the second reaction intermediate of aqueous-phase cleavage of SiH₂(SiH₃)-SiH₃, a silicon cluster model, at the Si-Si bond by the OH⁻ anion (1 further explicit water, etchant at 1 mol/L, associative path; at this point: with the bond broken and a new group on the center) was studied in B3LYP-D4/C-PCM, where its Si-Si distance (bond to the leaving group) equals 4.084 Å, its Si-O distance (new bond) equals 1.662 Å and its angle between the new bond and the bond to the leaving group equals 48 degrees.

the second intermediate in the aqueous cleavage of the Si-Si bond of SiH-Si at a corner of a ten-atom cage cut from silicon and capped with H, as on a (111) face (a cluster model of silicon) by OH⁻ with N(CH3)4⁺ (3 further explicit waters, etchant at 1 mol/L, its parts already together, associative path; at this point: with the bond broken and a new group on the center) was studied in B3LYP-D4/C-PCM, where its Si-Si distance (bond to the leaving group) equals 2.941 Å, its Si-O distance (new bond) equals 1.738 Å and its angle between the new bond and the bond to the leaving group equals 172 degrees.

the gas-phase oxidative addition Mo(CH2CHCHCH2)2 + Si2H6 → Mo(CH2CHCHCH2)2(SiH3)2 was studied in ωB97X-D3(BJ) (remark: a species has a lower, rearranged form; the bond is only partly broken in the product), where its Si-Si distance (broken bond, in the product) equals 2.80 Å, its Si-Si Mayer bond order (broken bond, in the product) equals 0.26, its Mo-Si distance (shorter new bond in the product) equals 2.32 Å, its Mo-Si Mayer bond order (shorter new bond in the product) equals 0.94, its Mo-Si distance (longer new bond in the product) equals 2.49 Å and its Mo-Si Mayer bond order (longer new bond in the product) equals 0.77.

the third transition state in the aqueous cleavage of the Si-Si bond of Si(OH)3-Si(SiH3)2GeH3 (a cluster model of SiGe) by water (3 further explicit waters, in pure water, associative path; at this point: H transfer) was studied in B3LYP-D4/C-PCM, where its Si-Si distance (bond to the leaving group) equals 4.046 Å and its magnitude of the imaginary frequency equals 1578 cm-1.